Task: estimate the r2SCAN on HSE06 geometries result for a Sc dopant on an Al site (Sc_Al) in corundum (aluminum(III) oxide) (charge +1, spin 1/2, about C1 symmetry, nucleus: O with 4 Al at 1.89 to 2.07 Å, 2.39 Å from the atom with the most spin) (remark: in a test radical the isotropic part was over 25% off the all-electron value).
Answer: Fermi contact hyperfine coupling a_iso of ¹⁷O -40.8 MHz and anisotropic ¹⁷O hyperfine coupling constant b (A∥ = a + 2b) -43.6 MHz

Q: What does DD-PBE0 on HSE06 geometries give for a W dopant on a Hf site (W_Hf) in hafnium zirconate [Pc] (polar orthorhombic phase, Hf and Zr in alternate (001) planes, charge +1, spin 1/2, about C1 symmetry, nucleus: O with 1 W at 2.03 Å, 1 Hf at 2.09 Å and 1 Zr at 2.20 Å, 2.03 Å from the atom with the most spin)?
A: The Fermi contact hyperfine coupling a_iso of ¹⁷O is 1.21 MHz, the anisotropic ¹⁷O hyperfine coupling constant b (A∥ = a + 2b) is -3.70 MHz, the oxygen-17 quadrupole coupling constant (QCC) is 3.02 MHz and the Voronoi spin population of the atom is 0.025 electrons.

Q: What does HSE06 hybrid DFT give for an Ag dopant on a Ge site (Ag_Ge) in rutile germanium(IV) oxide [P4_2/mnm] (charge 0, spin 1/2, about D2h symmetry, nucleus: O with 3 Ge at 1.86 to 1.89 Å, 4.38 Å from the atom with the most spin, mean of 2 alike)?
A: The Fermi contact hyperfine coupling a_iso of ¹⁷O is -13.4 MHz, the anisotropic ¹⁷O hyperfine coupling constant b (A∥ = a + 2b) is -4.04 MHz, the oxygen-17 quadrupole coupling constant (QCC) is 7.87 MHz, the electric field gradient asymmetry parameter is 0.10, the Voronoi spin population of the atom is 0.022 electrons and the local s-channel spin population (PAW-sphere projection) is 0.002 electrons.

Task: estimate the PBEsol on HSE06 geometries result for Hg on Ga's site in β-Ga2O3 [C2/m] (charge +1, spin 1, on the Ga site with 6 O at a mean 2.00 Å, about Cs symmetry, nucleus: O with 2 Ga at 1.83 Å and 1 Hg at 2.09 Å, 2.09 Å from the atom with the most spin).
Answer: Fermi contact hyperfine coupling a_iso of ¹⁷O -29.8 MHz, anisotropic ¹⁷O hyperfine coupling constant b (A∥ = a + 2b) -13.1 MHz, oxygen-17 quadrupole coupling constant (QCC) 8.43 MHz and Voronoi spin population of the atom 0.161 electrons

Q: What does HSE06 hybrid DFT give for a N–Sn defect pair (N_O–Sn_Hf) in monoclinic hafnium(IV) oxide [P2_1/c] (charge 0, spin 1/2, on the O site with 3 Hf at a mean 2.08 Å, about C1 symmetry, nucleus: O with 3 Hf at 2.04 to 2.15 Å, 2.75 Å from the atom with the most spin) (remark: this charge is never the stable one)?
A: The Fermi contact hyperfine coupling a_iso of ¹⁷O is -13.3 MHz, the anisotropic ¹⁷O hyperfine coupling constant b (A∥ = a + 2b) is -6.11 MHz, the oxygen-17 quadrupole coupling constant (QCC) is 0.99 MHz, the electric field gradient asymmetry parameter is 0.64, the Voronoi spin population of the atom is 0.036 electrons and the local s-channel spin population (PAW-sphere projection) is 0.002 electrons.

Q: What does HSE06 hybrid DFT give for a Tc dopant on a Si site (Tc_Si) in quartz (silicon(IV) oxide) [P3_221] (charge +1, spin 1, about C2 symmetry, nucleus: O with 2 Si at 1.60 to 1.62 Å, 3.53 Å from the atom with the most spin, mean of 2 alike)?
A: The Fermi contact hyperfine coupling a_iso of ¹⁷O is -0.59 MHz, the anisotropic ¹⁷O hyperfine coupling constant b (A∥ = a + 2b) is -0.32 MHz, the oxygen-17 quadrupole coupling constant (QCC) is -5.28 MHz, the electric field gradient asymmetry parameter is 0.29, the Voronoi spin population of the atom is 0.001 electrons and the l = 1 component of the spin population in the atom's PAW sphere is 0.001 electrons.

Task: estimate the PBEsol on HSE06 geometries result for Pt on Ti's site in tetragonal SrTiO3 [I4/mcm] (charge -1, spin 1/2, about C1 symmetry, nucleus: O with 1 Ti at 1.88 Å, 1 Pt at 2.01 Å and 3 Sr at 2.63 to 2.90 Å, 2.01 Å from the atom with the most spin, mean of 2 alike) (remark: some of the distortion may be the host's own).
Answer: Fermi contact hyperfine coupling a_iso of ¹⁷O -12.6 MHz, anisotropic ¹⁷O hyperfine coupling constant b (A∥ = a + 2b) -2.32 MHz, oxygen-17 quadrupole coupling constant (QCC) -5.29 MHz and Voronoi spin population of the atom 0.014 electrons

Q: What does r2SCAN on HSE06 geometries give for a Ta dopant on a Zr site (Ta_Zr) in m-zirconium(IV) oxide (charge 0, spin 1/2, about C1 symmetry, nucleus: O with 1 Ta at 2.05 Å and 2 Zr at 2.05 to 2.17 Å, 2.05 Å from the atom with the most spin) (remark: in a test radical the isotropic part was over 25% off the all-electron value)?
A: The Fermi contact hyperfine coupling a_iso of ¹⁷O is 0.95 MHz and the anisotropic ¹⁷O hyperfine coupling constant b (A∥ = a + 2b) is -2.11 MHz.

Task: estimate the r2SCAN on HSE06 geometries result for Cr on Zn's site in wurtzite ZnO [P63mc] (charge +1, spin 3/2, about Cs symmetry, nucleus: O with 1 Cr at 1.91 Å and 3 Zn at 1.99 to 2.04 Å, 1.91 Å from the atom with the most spin, mean of 2 alike) (remark: in a test radical the isotropic part was over 25% off the all-electron value).
Answer: Fermi contact hyperfine coupling a_iso of ¹⁷O -11.9 MHz and anisotropic ¹⁷O hyperfine coupling constant b (A∥ = a + 2b) -2.43 MHz

Task: estimate the DD-PBE0 on HSE06 geometries result for an Al–La defect pair (Al_Si–La_Hf) in hafnon (hafnium(IV) silicate) (charge -1, spin 1/2, about C1 symmetry, nucleus: O with 1 Si at 1.64 Å and 2 Hf at 2.13 to 2.27 Å, 2.59 Å from the atom with the most spin).
Answer: Fermi contact hyperfine coupling a_iso of ¹⁷O -12.7 MHz, anisotropic ¹⁷O hyperfine coupling constant b (A∥ = a + 2b) -3.84 MHz, oxygen-17 quadrupole coupling constant (QCC) 3.29 MHz and Voronoi spin population of the atom 0.020 electrons

Q: What does DD-PBE0 on HSE06 geometries give for Li on Mg's site next to Sc on Mg's site in MgO [Fm-3m] (charge +1, spin 1/2, about Cs symmetry, nucleus: O with 6 Mg at 2.08 to 2.14 Å, 2.93 Å from the atom with the most spin, mean of 2 alike) (remark: HSE06, which gave the structure, may spread the hole too far)?
A: The Fermi contact hyperfine coupling a_iso of ¹⁷O is -3.07 MHz, the anisotropic ¹⁷O hyperfine coupling constant b (A∥ = a + 2b) is -6.23 MHz, the oxygen-17 quadrupole coupling constant (QCC) is -0.91 MHz and the Voronoi spin population of the atom is 0.034 electrons.

Task: estimate the HSE06 hybrid DFT result for a Hf–N defect pair (Hf_Y–N_O) in cubic yttrium sesquioxide (charge +1, spin 1/2, on the Y site with 6 O at a mean 2.28 Å, about C1 symmetry, nucleus: O with 1 Hf at 2.11 Å and 3 Y at 2.36 to 2.38 Å, 2.77 Å from the atom with the most spin).
Answer: Fermi contact hyperfine coupling a_iso of ¹⁷O -18.0 MHz, anisotropic ¹⁷O hyperfine coupling constant b (A∥ = a + 2b) -8.32 MHz, oxygen-17 quadrupole coupling constant (QCC) 1.08 MHz, electric field gradient asymmetry parameter 0.31, Voronoi spin population of the atom 0.048 electrons and local s-channel spin population (PAW-sphere projection) 0.002 electrons

Task: estimate the PBEsol on HSE06 geometries result for Sn on In's site next to interstitial O in bixbyite In2O3 [Ia-3] (charge 0, spin 1/2, on the In site with 6 O at a mean 2.19 Å, about C1 symmetry, nucleus: O with 1 Sn at 2.04 Å, 1 In at 2.11 Å and 1 O at 2.14 Å, part of the defect and with the most spin) (remark: this charge is never the stable one).
Answer: Fermi contact hyperfine coupling a_iso of ¹⁷O -29.0 MHz, anisotropic ¹⁷O hyperfine coupling constant b (A∥ = a + 2b) -80.3 MHz, oxygen-17 quadrupole coupling constant (QCC) -8.34 MHz and Voronoi spin population of the atom 0.515 electrons

Task: estimate the HSE06 hybrid DFT result for Ge on La's site next to Y on La's site in hexagonal La2O3 [P-3m1] (charge 0, spin 1/2, about Cs symmetry, nucleus: O with 1 Ge at 1.92 Å, 2 La at 2.47 Å and 1 Y at 2.51 Å, 1.92 Å from the atom with the most spin) (remark: this charge is never the stable one).
Answer: Fermi contact hyperfine coupling a_iso of ¹⁷O -100 MHz, anisotropic ¹⁷O hyperfine coupling constant b (A∥ = a + 2b) -20.9 MHz, oxygen-17 quadrupole coupling constant (QCC) -4.59 MHz, electric field gradient asymmetry parameter 0.01, Voronoi spin population of the atom 0.140 electrons and local s-channel spin population (PAW-sphere projection) 0.012 electrons

Q: What does DD-PBE0 on HSE06 geometries give for an Al–Al defect pair (Al_Sn–Al_Sn) in tetragonal rutile tin(IV) oxide (charge 0, spin 1, about C1 symmetry, nucleus: O with 1 Al at 2.11 Å and 2 Sn at 2.23 to 2.26 Å, 2.78 Å from the atom with the most spin)?
A: The Fermi contact hyperfine coupling a_iso of ¹⁷O is -27.0 MHz, the anisotropic ¹⁷O hyperfine coupling constant b (A∥ = a + 2b) is -64.7 MHz, the oxygen-17 quadrupole coupling constant (QCC) is -13.1 MHz and the Voronoi spin population of the atom is 0.898 electrons.